{"compound": "ordered Ge0.9Si0.1", "space_group": "I-4m2", "method": "DFT (r2SCAN)", "theoretical minimum vertical band gap [eV]": 0.641}
{"compound": "GeSc2Te4", "space_group": "I-4m2", "method": "rSCAN", "theoretical minimum vertical band gap [eV]": 0.487}